According to HSE06+D3, F substituting for Cl (site 2 of 3) in La2H2Cl3I in P3m1 (1 in 12) has a unit-cell parameter a of 4.057 Å, a lattice parameter c of 13.86 Å, an average distance from the impurity site to the 6 nearest atoms of 2.566 Å and a ΔV_atom/V_atom of -1.107 %.
According to DFT (r2SCAN), Cr substituting for Al (CrAl) in Ti5Al2C3 in #166 (1 of 8 replaced) has a unit-cell parameter a of 3.059 Å, a lattice parameter c of 48.78 Å, an average distance from the impurity site to the 12 nearest atoms of 2.987 Å and a ΔV_atom/V_atom of 0.194 %.
At the DFT (r2SCAN) level, BaGaP2O8 in #147 shows a unit-cell parameter a of 4.961 Å and a lattice parameter c of 7.456 Å.
At the DFT-PBEsol level, Al substituting for Pb (AlPb) in Ni2PbPtO6 in #146 (1 of 4 replaced) shows a unit-cell parameter a of 5.166 Å, a lattice parameter c of 13.79 Å, an average distance from the impurity site to the 6 nearest atoms of 2.006 Å and a ΔV_atom/V_atom of -3.419 %.
At the DFT (r2SCAN) level, O substituting for N (site 2 of 8) in YSc3In4N8 in R3m (4.17% O) shows a unit-cell parameter a of 3.278 Å, a lattice parameter c of 63.98 Å, an average distance from the impurity site to the 6 nearest atoms of 2.381 Å and a ΔV_atom/V_atom of 0.081 %.
At the DFT (r2SCAN) level, Sb substituting for Si (SbSi) (site 3 of 3) in Co2Ni3Si10 in #139 (5% Sb substitution) shows a unit-cell parameter a of 3.815 Å, a lattice parameter c of 27.01 Å, an average distance from the impurity site to the 4 nearest atoms of 2.450 Å and a ΔV_atom/V_atom of 3.324 %.
According to DFT (r2SCAN), Au substituting for Pt (AuPt) (site 3 of 4) in Pt9InSn2 in #123 (1 of 36 replaced) has a unit-cell parameter a of 4.030 Å, a lattice parameter c of 12.05 Å, an average distance from the impurity site to the 12 nearest atoms of 2.864 Å and a ΔV_atom/V_atom of 0.348 %.
According to DFT (r2SCAN), Si substituting for As (site 1 of 4) in InAl5P2As4 in P1 (1 in 8) has a unit-cell parameter a of 3.971 Å, a b of 6.643 Å, a lattice parameter c of 10.62 Å, an average distance from the impurity site to the 4 nearest atoms of 2.446 Å and a ΔV_atom/V_atom of 0.162 %.
At the DFT (r2SCAN) level, Lu substituting for Ba in Ba2LaRuO6 in R-3 (1 in 6) (remark: not the ground state) shows a unit-cell parameter a of 6.038 Å, a lattice parameter c of 14.55 Å, an average distance from the impurity site to the 9 nearest atoms of 2.635 Å and a ΔV_atom/V_atom of -2.405 %.
At the DFT (r2SCAN) level, As substituting for Pb (AsPb) in Ba4ScPb3O12 in #229 (1 of 6 replaced) shows a unit-cell parameter a of 8.435 Å, an average distance from the impurity site to the 6 nearest atoms of 1.877 Å and a ΔV_atom/V_atom of -3.267 %.
At the DFT (r2SCAN) level, Pb substituting for Ge (PbGe) (site 1 of 2) in BeCdGe2P4 in #82 (1 of 10 replaced) shows a unit-cell parameter a of 5.476 Å, a lattice parameter c of 10.79 Å, an average distance from the impurity site to the 4 nearest atoms of 2.600 Å and a ΔV_atom/V_atom of 1.710 %.
According to DFT (r2SCAN), Ti substituting for Sc (TiSc) (site 2 of 2) in YSc2GaN4 in #6 (1 of 8 replaced) has a unit-cell parameter a of 4.785 Å, a b of 3.574 Å, a lattice parameter c of 6.417 Å, an average distance from the impurity site to the 4 nearest atoms of 1.978 Å and a ΔV_atom/V_atom of -1.642 %.